DFT results

We ran HSE06 on LaFrO2 (space group I-42d, tetragonal) and found that its calculated electronic band gap is 3.35 eV. When Ba3PI3 (space group Pm-3m, cubic) is calculated with r2SCAN+rVV10, the calculated electronic band gap is 0.98 eV. When TaHS2 (space group P63/mmc) is calculated with HSE06, the calculated electronic band gap is 2.70 eV. When HfNI (space group Cmcm) is calculated with HSE06, the calculated electronic band gap is 2.66 eV. When Nb3Ba2NaO10 (space group I-4m2, tetragonal) is calculated with r²SCAN, the calculated electronic band gap is 1.89 eV. We ran HSE06 on AgLi5As2 (space group I-42d, tetragonal) and found that its calculated electronic band gap is 1.56 eV. When K2NaZn3P3 (space group P-6m2) is calculated with HSE06, the calculated electronic band gap is 1.46 eV. When InLuTe (space group P4/nmm, tetragonal) is calculated with r2SCAN+rVV10, the calculated electronic band gap is 0.00 eV. We ran HSE06 on Bi2Se3 (dibismuth triselenide) (space group Fddd, orthorhombic) and found that its calculated electronic band gap is 1.02 eV. In experiments on Bi2Se3 (tetradymite, R-3m), the band gap is 0.27 eV (298 K). When BaCu2 (space group P6/mmm) is calculated with r²SCAN, the calculated electronic band gap is 0.00 eV. When KNbOBr4 (space group C2) is calculated with optB86b-vdW, the calculated electronic band gap is 1.74 eV. We ran r²SCAN on Ca3Au3SnAs2 (space group P-62m) and found that its calculated electronic band gap is 0.00 eV. When BeSrSiO4 (space group I-4, tetragonal) is calculated with r²SCAN, the calculated electronic band gap is 5.76 eV. We ran HSE06 on MgBe2Cl6 (space group C2/c) and found that its calculated electronic band gap is 6.95 eV. When Al2Ru4SiB2 (space group P4/mmm, tetragonal) is calculated with r²SCAN, the calculated electronic band gap is 0.00 eV. When RhAgRb2I6 (space group Fm-3m, cubic) is calculated with HSE06, the calculated electronic band gap is 0.59 eV. We ran r2SCAN+rVV10 on GaPBr4Cl4 (space group I-4, tetragonal) and found that its calculated electronic band gap is 2.88 eV. We ran r2SCAN+rVV10 on RbCsO (space group R3m, rhombohedral) and found that its calculated electronic band gap is 1.47 eV. We ran r²SCAN on TlHg2Sr (space group P4/mmm, tetragonal) and found that its calculated electronic band gap is 0.00 eV. When SnClF (stannous chlorofluoride) (space group Aem2, orthorhombic) is calculated with r²SCAN, the calculated electronic band gap is 3.46 eV. When K2SbO5P (space group P4/nmm, tetragonal) is calculated with HSE06, the calculated electronic band gap is 4.93 eV. We ran DD-RSH-CAM with spin-orbit coupling on HgSr2S3 (space group C2/m, monoclinic) and found that its calculated electronic band gap is 4.20 eV. We ran HSE06 on Ba2Sc2O5 (space group Pbam) and found that its calculated electronic band gap is 4.17 eV. When AlPO4 (aluminium orthophosphate) (space group Cc, monoclinic) is calculated with HSE06, the calculated electronic band gap is 7.61 eV. Experimentally, AlPO4 (phase not stated) has an optical gap of 8.1 eV. We ran r²SCAN on PbAgAc (space group P6_3mc, hexagonal) and found that its calculated electronic band gap is 0.00 eV. When AlNaSi3O8 (space group P-4, tetragonal) is calculated with HSE06, the calculated electronic band gap is 7.01 eV. When TaMoB2 (space group Amm2) is calculated with r2SCANh, the calculated electronic band gap is 0.00 eV. We ran HSE06 on WTeO5 (space group P2_1, monoclinic) and found that its calculated electronic band gap is 3.60 eV. When Ho(NO3)3 (space group P21/c) is calculated with r2SCAN+D4 (remark: 4f levels left out), the calculated electronic band gap is 3.91 eV. We ran HSE06 on α-niobium oxide phosphate and found that its calculated electronic band gap is 5.03 eV. We ran r²SCAN on CoKRbH5 (space group Imma, orthorhombic) and found that its calculated electronic band gap is 0.95 eV. We ran HSE06 on ZrK2H6 (space group P-62m, hexagonal) and found that its calculated electronic band gap is 4.66 eV.